{"compound": "gaseous MgCp(SH)", "system": "name: (cyclopentadienyl)(sulfanyl)magnesium", "method": "G0W0@ωB97X-D3(BJ)//ωB97X-D3(BJ)", "remark": "not checked against measurements", "binding energy of the occupied level numbered 8 from the HOMO, degenerate sets counted once [eV]": 14.1, "binding energy of the occupied level numbered 9 from the HOMO, degenerate sets counted once [eV]": 17.8, "binding energy of the occupied level numbered 10 from the HOMO, degenerate sets counted once [eV]": 18.3, "binding energy of the occupied level numbered 11 from the HOMO, degenerate sets counted once [eV]": 21.1, "binding energy of the occupied level numbered 12 from the HOMO, degenerate sets counted once [eV]": 22.8, "binding energy of the occupied level numbered 13 from the HOMO, degenerate sets counted once [eV]": 27.3}
{"compound": "gaseous SnCl4(py)", "system": "name: tetrachloro(pyridine)tin", "method": "G0W0@ωB97X-D3(BJ)//ωB97X-D3(BJ)", "remark": "not checked against measurements", "binding energy of the occupied level numbered 8 from the HOMO, degenerate sets counted once [eV]": 13.2, "binding energy of the occupied level numbered 9 from the HOMO, degenerate sets counted once [eV]": 13.5, "binding energy of the occupied level numbered 10 from the HOMO, degenerate sets counted once [eV]": 14.2, "binding energy of the occupied level numbered 11 from the HOMO, degenerate sets counted once [eV]": 15.1, "binding energy of the occupied level numbered 12 from the HOMO, degenerate sets counted once [eV]": 15.4, "binding energy of the occupied level numbered 13 from the HOMO, degenerate sets counted once [eV]": 16.1}
{"compound": "gaseous SbH2(NiPr2)", "system": "name: (diisopropylamido)dihydridoantimony", "method": "G0W0@ωB97X-D3(BJ)//ωB97X-D3(BJ)", "remark": "not checked against measurements", "binding energy of the occupied level numbered 8 from the HOMO, degenerate sets counted once [eV]": 13.1, "binding energy of the occupied level numbered 9 from the HOMO, degenerate sets counted once [eV]": 13.6, "binding energy of the occupied level numbered 10 from the HOMO, degenerate sets counted once [eV]": 14.1, "binding energy of the occupied level numbered 11 from the HOMO, degenerate sets counted once [eV]": 14.4, "binding energy of the occupied level numbered 12 from the HOMO, degenerate sets counted once [eV]": 14.9, "binding energy of the occupied level numbered 13 from the HOMO, degenerate sets counted once [eV]": 15.4}
{"compound": "gaseous SnMe3(SiH3)", "system": "name: trimethyl(silyl)tin", "method": "G0W0@ωB97X-D3(BJ)//ωB97X-D3(BJ)", "remark": "not checked against measurements", "binding energy of the occupied level numbered 8 from the HOMO, degenerate sets counted once [eV]": 21.9, "binding energy of the occupied level numbered 9 from the HOMO, degenerate sets counted once [eV]": 22.4}
{"compound": "gaseous InH(OMe)2", "system": "name: hydridodimethoxoindium", "method": "G0W0@ωB97X-D3(BJ)//ωB97X-D3(BJ)", "remark": "not checked against measurements", "binding energy of the occupied level numbered 8 from the HOMO, degenerate sets counted once [eV]": 15.1, "binding energy of the occupied level numbered 9 from the HOMO, degenerate sets counted once [eV]": 15.3, "binding energy of the occupied level numbered 10 from the HOMO, degenerate sets counted once [eV]": 16.0, "binding energy of the occupied level numbered 11 from the HOMO, degenerate sets counted once [eV]": 21.5, "binding energy of the occupied level numbered 12 from the HOMO, degenerate sets counted once [eV]": 25.0, "binding energy of the occupied level numbered 13 from the HOMO, degenerate sets counted once [eV]": 29.9}
{"compound": "gaseous ZnMe(SiCl3)", "system": "name: methyl(trichlorosilyl)zinc", "method": "G0W0@ωB97X-D3(BJ)//ωB97X-D3(BJ)", "remark": "not checked against measurements", "binding energy of the occupied level numbered 8 from the HOMO, degenerate sets counted once [eV]": 14.4, "binding energy of the occupied level numbered 9 from the HOMO, degenerate sets counted once [eV]": 17.0, "binding energy of the occupied level numbered 10 from the HOMO, degenerate sets counted once [eV]": 17.5, "binding energy of the occupied level numbered 11 from the HOMO, degenerate sets counted once [eV]": 17.8, "binding energy of the occupied level numbered 12 from the HOMO, degenerate sets counted once [eV]": 22.2, "binding energy of the occupied level numbered 13 from the HOMO, degenerate sets counted once [eV]": 25.1}
{"compound": "gaseous ZnEt2(NCMe)", "system": "name: (acetonitrile)diethylzinc", "method": "G0W0@ωB97X-D3(BJ)//ωB97X-D3(BJ)", "remark": "not checked against measurements", "binding energy of the occupied level numbered 8 from the HOMO, degenerate sets counted once [eV]": 13.4, "binding energy of the occupied level numbered 9 from the HOMO, degenerate sets counted once [eV]": 13.7, "binding energy of the occupied level numbered 10 from the HOMO, degenerate sets counted once [eV]": 14.1, "binding energy of the occupied level numbered 11 from the HOMO, degenerate sets counted once [eV]": 14.2, "binding energy of the occupied level numbered 12 from the HOMO, degenerate sets counted once [eV]": 14.7, "binding energy of the occupied level numbered 13 from the HOMO, degenerate sets counted once [eV]": 15.4}
{"compound": "gaseous PH2(OMe)", "system": "name: methoxyphosphine", "method": "G0W0@ωB97X-D3(BJ)//ωB97X-D3(BJ)", "remark": "not checked against measurements", "binding energy of the occupied level numbered 8 from the HOMO, degenerate sets counted once [eV]": 20.3, "binding energy of the occupied level numbered 9 from the HOMO, degenerate sets counted once [eV]": 23.3, "binding energy of the occupied level numbered 10 from the HOMO, degenerate sets counted once [eV]": 32.0}
{"compound": "gaseous Sb(SiH3)3", "system": "name: tris(silyl)antimony", "method": "G0W0@ωB97X-D3(BJ)//ωB97X-D3(BJ)", "remark": "not checked against measurements", "binding energy of the occupied level numbered 8 from the HOMO, degenerate sets counted once [eV]": 19.3}
{"compound": "gaseous InOF", "system": "name: fluorooxoindium", "method": "G0W0@ωB97X-D3(BJ)//ωB97X-D3(BJ)", "remark": "not checked against measurements", "binding energy of the occupied level numbered 8 from the HOMO, degenerate sets counted once [eV]": 36.1}